First-principles data

PET-OMat-S (machine-learned potential) predicts that TaNbMoP3 (Cm) has a bulk modulus B of 194 GPa. EAM (force field) gives Co3Al (I4/mmm) a bulk modulus B of 177 GPa. PBEsol gives CuSnBiTe3 (P21/m) a bulk modulus B of 30 GPa. PET-OMat-S (machine-learned potential) gives La3PdGe3 (Imm2) a bulk modulus B of 63 GPa. PET-OMat-S (machine-learned potential) gives Pt3AgCu8 (C2/m) a bulk modulus B of 162 GPa. PBEsol gives Al9Ni4Pt2 (R3) a bulk modulus B of 149 GPa. PBEsol gives VFeGa (I4mm) a bulk modulus B of 202 GPa. PBEsol gives Ru2Co2NiSi10 (C2/m) a bulk modulus B of 187 GPa. PBEsol predicts that Ag2SnS2Se (Cmc21) has a bulk modulus B of 57 GPa. SevenNet-0 (machine-learned potential) predicts that ZrAuCu2Ni2 (Imm2) has a bulk modulus B of 154 GPa. EAM (force field) predicts that CoNiAg14 (Cmmm) has a bulk modulus B of 112 GPa. PET-OMAD-S (machine-learned potential) predicts that In2AlPAs2 (I-4m2) has a bulk modulus B of 62 GPa. MACE-MPA-0 (machine-learned potential) gives Hf2ZrCo4Si4 (Immm) a bulk modulus B of 198 GPa. r²SCAN gives Hf2Au2In (P42/mnm) a bulk modulus B of 146 GPa. PBEsol gives TaNb4V2N7 (P-6m2) a bulk modulus B of 341 GPa. MACE-MPA-0 (machine-learned potential) gives Fe5Ni (C2/m) (remark: not the ground state) a bulk modulus B of 107 GPa.